Computed values

r2SCAN meta-GGA gives Zr4GeN2 in Cmcm a mean Bader charge (Zr) of 1.45 e, a mean Bader charge (Ge) of -1.87 e and a mean Bader charge (N) of -1.97 e. r²SCAN+U+rVV10 predicts that the potassium sodium chromium bromide KNa₂CrBr₆ in R3 has a magnetic moment of 0.30 μB/atom. r2SCAN meta-GGA predicts that Ag6Te2Se in C2/m has an electrons per atom (filled shells, Ag 4d) of 9.9, a band centre from the Fermi level (filled shells, Ag 4d) of -4.44 eV, an electrons per atom (filled shells, Te 5s) of 1.8, a band centre from the Fermi level (filled shells, Te 5s) of -11.90 eV, an electrons per atom (filled shells, Te 5p) of 4.8 and a band centre from the Fermi level (filled shells, Te 5p) of -3.33 eV. r2SCAN meta-GGA predicts that V7S8 in P3121 has a Curie Weiss temperature of -609 K.